hydroxylated monoclinic ZrO$_2$($\bar{1}$11) surface (4.5 bridging OH/nm²), C atom (bonded to H, C and N; 2.9 Å above the adsorbate-free surface's top heavy atom) of intact adsorbed imidazole, coverage = 0.75/nm2 by r2SCAN+rVV10 => bond length d(C-H) 1.08 Å, bond distance R(C–C) 1.36 Å, bond length d(C-N) 1.38 Å
AlN(10-10), with one OH on each top Al and one H on each top N, band of the antisymmetric C-H stretch of CH3 bonded to Si (6 modes per cell) at the reacting site after the step O-H* + SiMe3(NMe2) → O-SiMe3* + HNMe2, 0.9 nm² cell by r2SCAN+rVV10 (remark: the product may have lower forms) => average length of the stretching bonds 1.095 Å, Cartesian IFC between the bonded atoms in the bond direction 29.9 eV/Å²